First-principles data

Crystal & Case & Method & Remark & Harmonic wavenumber of the lowest mode in the band [cm-1] & Highest harmonic frequency in the band [cm-1] \\
\hline
Q³ α-cristobalite SiO2(101) surface (4.9 SiOH nm⁻²) & band of the umbrella of CH3 bonded to N (2 modes per cell) at the reacting site after the step O-HfCl3* + Me2NNH2 → O-HfCl2(NHNMe2)* + HCl (earlier: HfCl4 binds at O-H and loses Cl as HCl), 1.6 nm² cell & r²SCAN+rVV10 & such values missed their lab check in r2SCAN+rVV10; the product may have lower forms & 1417 & 1448 \\